Calculated properties

compound & case & theory & remark & result \\
\hline
wurtzite GaN & F-Ca pair (F_{N}–Ca_{Ga}), charge 0, spin 1/2, about C1 symmetry, nucleus: Ga with 4 N at 1.93 to 1.95 Å, 3.12 Å from the atom with the most spin & HSE & this charge is never the stable one & ⁶⁹Ga nuclear quadrupole coupling eQV_zz/h 3.03 MHz; EFG asymmetry parameter η 0.74; local spin population from Voronoi analysis 0.012 electrons; Ns↑ − Ns↓ in the atom's PAW sphere 0.005 electrons; p-projected spin magnetization within the atom's PAW sphere 0.005 electrons; Nd↑ − Nd↓ in the atom's PAW sphere 0.002 electrons \\
beta-Ga2O3 & N-Mg pair (N_{O}–Mg_{Ga}), charge +3, spin 1/2, on the O site with 3 Ga at a mean 1.91 Å and the Ga site with 6 O at a mean 2.00 Å, about C1 symmetry, nucleus: Ga with 4 O at 1.77 to 1.98 Å, 2.58 Å from the atom with the most spin & DD-PBE0 on HSE06 geometries & - & ⁶⁹Ga nuclear quadrupole coupling eQV_zz/h 52.9 MHz; local spin population from Voronoi analysis 0.014 electrons \\